Compound	Space group	measured	Method	Result
Lu₂S₂Te	Immm	-	r2SCAN	mass per unit volume 6.387 g/cc; avg. NN distance rNN 2.731 Å; a-axis length 4.080 Å; lattice parameter b 5.254 Å; c-axis length 13.14 Å; mean bond length between the Lu site and its 6 nearest neighbours 2.780 Å
ZrN (zirconium nitride)	P6̄2m	ZrN (phase not stated): density 7.09 g/cm³ (cubic)	r2SCAN	mass per unit volume 6.628 g/cc; avg. NN distance rNN 2.219 Å; a-axis length 5.475 Å; c-axis length 3.047 Å; Zr-site bond distance averaged over the first neighbor shell 2.248 Å